Crystal; Space group; Case; Functional; Remark; Result; experiment
CaNb₃O₆; Immm, no. 71; -; HSE06; the magnetic order is undecided; "maximum on-site magnetic moment 0.20 μB; saturation magnetic polarisation Js 0.00 T"; -
B4 MgSe; -; -; r2SCAN+rVV10; -; "ρ_calc 3.29 g/cm³; ΔE vs. competing phases 19 meV per atom; E_coh per atom 3.71 eV/atom"; "MgSe (phase not stated): cohesive energy 662 kJ/mol (heats of formation); MgSe (rock salt, Fm-3m): density 4.21 g/cm³"
ZnAlSbTe; P3m1, no. 156; (112̄1) face; r2SCAN+rVV10; may be polar; surface energy 0.70 J/m^2; -
TiPt₁₂In₃; P4/mmm, no. 123; -; r2SCAN; -; mean atomic volume 15.9 Å3/atom; -
Ta₃N₅; Cmcm, no. 63; -; a search for hops corrected in HSE06 (with a learned potential, which alone relaxed some or all structures); -; HSE06 migration barrier of interstitial Cu along the lowest-energy path 1.187 eV; -
Ti₁₀O₁₃; C2/m, no. 12; -; PBEsol; -; "ρ_calc 5.08 g/cm³; ΔE vs. competing phases 28 meV per atom; DOS at the Fermi level 0.37 per eV per atom"; -
ZnSiAsP; Cc; -; r2SCAN; -; calculated energy band gap 1.43 eV; -
Cs₂TaNiSe₄; C2/c, no. 15; neutral Ta vacancy; r2SCAN+rVV10; -; ΔM_tot per vacancy -1 μB; -